crystal & symmetry & case & theory & remark & result \\
\hline
amorphous InGaZnO_x (In/Ga/Zn molar ratio 2/3/1) & - & O atom (neighbours Ga at 1.86 Å (which has 4 O), Ga at 1.91 Å (4 O), Ga at 1.94 Å (3 O); 2.65 Å from the defect) at an O vacancy (charge +1; the missing O was bonded to 2 In and 1 Ga; nearest metals Ga at 1.8 Å, In at 2.5 Å, In at 2.5 Å, Zn at 2.9 Å and Ga at 3.0 Å) & DFT (r2SCAN) & a learned potential made the glass; it may ionize in a larger cell; this form is never the stable one in HSE06 & local s spin magnetization inside the PAW sphere 0.008 electrons; p spin population ρp inside the atom's PAW sphere 0.039 electrons \\
monoclinic hafnium dioxide & P21/c, #14 & O vacancy (V_O), charge +1, spin 1/2, on the O site with 3 Hf at a mean 2.08 Å, about C1 symmetry, nucleus: Hf with 6 O at 2.03 to 2.22 Å, with the most spin & hybrid DFT (HSE06) & hardly checked against measurements for such a metal; the orbital term is left out, and may be large; the isotropic part lacks core polarization & smallest-magnitude principal value of the ¹⁷⁷Hf hyperfine tensor 128 MHz; principal component of A(¹⁷⁷Hf) with the second-largest magnitude 132 MHz; ¹⁷⁷Hf principal hyperfine coupling constant (largest in magnitude) 167 MHz \\
polar orthorhombic (Pca21) HfO2 with Mg on 3.12% of the cation sites and compensating vacancies on 1.56% of the O sites & - & (111) film at -1% biaxial strain, one quasi-random Hf31MgO63 cell, uniform polarization reversal with the polar and spacer layers swapping roles & HSE06 on r²SCAN+rVV10 geometries & another path to the same state is lower & theoretical energy gap (at the transition state) 5.68 eV \\
C & Fd-3m & Au on C's site, charge -1, 2 unpaired electrons & r²SCAN + T-matrix & not checked against measurements; leaves out scattering by the defect's spin or reorientation; rough, as its spin state depends on the k-points & phonon frequency at the scattering resonance 3.2 THz \\